Simulation summary

When the (0 1 0) surface plane of CdBiO₂Br (P2₁/m, no. 11) (4.2 Å thick film) is calculated with PBE+D3(BJ) (remark: doubtful: it includes the strain energy of another functional's geometry), the surface energy is 0.52 J m-2.
When the (112̄0) surface plane of CdSe (P6₃/mmc, no. 194) (10.2 Å thick film) is calculated with PET-OMat-S (machine-learned potential), the surface energy is 0.17 J m-2.
When the (1 0 0) surface plane of WGe₂ (I4/mmm, no. 139) (5.0 Å thick film) is calculated with DFT-r2SCAN, the surface energy is 1.79 J m-2.
When the (0 0 1) surface plane of ordered Mg₀.₆Zn₀.₄O (Immm, no. 71) (22.5 Å thick film) is calculated with DFT-r2SCAN (remark: doubtful: it includes the strain energy of another functional's geometry), the surface energy is 2.36 J m-2.
We ran PET-MAD-S 1.6 (machine-learned potential) on the (112̄0) surface plane of TiTaAlC (P6₃mc, no. 186) (6.1 Å thick film) and found that its surface energy is 2.81 J m-2.
We ran MEAM (force field) on the (112̄0) surface plane of C₃Si₅ (R3m, no. 160) (6.4 Å thick film) and found that its surface energy is 1.71 J m-2.
When the (112̄0) surface plane of AuAg (P6̄m2, no. 187) (8.8 Å thick film) is calculated with DFT-PBE, the surface energy is 0.85 J m-2.
When the (1 0 0) surface plane of ordered Zr₀.₅Ti₀.₅PtSi (Pmn2₁, no. 31) (7.7 Å thick film) is calculated with vdW-DF-C09 (remark: doubtful: it includes the strain energy of another functional's geometry), the surface energy is 2.76 J m-2.
We ran MACE-MPA-0 (machine-learned potential) on the (112̄0) surface plane of ordered PbS₀.₅Te₀.₅ (R3̄m, no. 166) (8.7 Å thick film) and found that its surface energy is 0.18 J m-2.
When the (0 0 1) surface plane of FeSi-type RuSi (9.4 Å thick film) is calculated with AM05 (remark: doubtful: it includes the strain energy of another functional's geometry), the surface energy is 2.41 J m-2.
We ran PBE+D3 on the (112̄0) surface plane of ordered Mg₀.₅Zn₀.₅Te (P3m1, no. 156) (4.4 Å thick film) and found that its surface energy is 0.40 J m-2.
We ran PET-OMat-S (machine-learned potential) on the (112̄0) surface plane of Y₂CoAgBi₂ (R3m, no. 160) (9.3 Å thick film) and found that its surface energy is 0.84 J m-2.
We ran PET-OMat-S (machine-learned potential) on the (010) surface of Ru2PAs (Pmc21) (12.9 Å film) and found that its surface energy is 1.85 J m-2.
When the (001) surface of KSbS2 (C2/c) (11.7 Å film) is calculated with DFT (LDA), the surface energy is 0.27 J m-2.
We ran DFT-r2SCAN on the (101̄0) surface plane of ScCuSi (P6̄2m, no. 189) (16.4 Å thick film) (remark: doubtful: it includes the strain energy of another functional's geometry) and found that its surface energy is 1.93 J m-2.
We ran DFT-r2SCAN on the (10-10) surface of Mg5In (P-62m) (19.2 Å film) (remark: doubtful: it includes the strain energy of another functional's geometry) and found that its surface energy is 0.79 J m-2.
When the (100) surface of orthorhombic MgSiN2 (Pna21) (10.6 Å film) is calculated with DFT-PBEsol, the surface energy is 2.02 J m-2.
We ran DFT-PBEsol on the (112̄0) surface plane of ordered Mg₀.₅Hg₀.₅Se₀.₅Te₀.₅ (R3m, no. 160) (6.7 Å thick film) and found that its surface energy is 0.30 J m-2.
When the (1 0 0) surface plane of TiMoCo₂Si₂ (Pmn2₁, no. 31) (7.2 Å thick film) is calculated with SevenNet-0 (machine-learned potential), the surface energy is 2.11 J m-2.
We ran DFT-r2SCAN on the (11-20) surface of Ni2AsBi (P-6m2) (7.6 Å film) and found that its surface energy is 0.81 J m-2.
When the (112̄0) surface plane of ZnS (R3m, no. 160) (5.8 Å thick film) is calculated with PBEsol+D3(BJ) (remark: doubtful: it includes the strain energy of another functional's geometry), the surface energy is 0.87 J m-2.
We ran DFT-PBE on the (0001) surface plane of dhcp Co (9.9 Å thick film) (remark: doubtful: it includes the strain energy of another functional's geometry) and found that its surface energy is 2.10 J m-2. As measured, Co (phase not stated) has a mean surface energy of 2.282 J/m² (high temperature, printed temperature unit doubtful).
When the (1 1 0) surface plane of CoFe (Pm3̄m, no. 221) (6.0 Å thick film) is calculated with MACE-MPA-0 (machine-learned potential), the surface energy is 2.38 J m-2.
When the (001) surface of FeMoSi2 (P21) (14.0 Å film) is calculated with MACE-MPA-0 (machine-learned potential), the surface energy is 2.35 J m-2.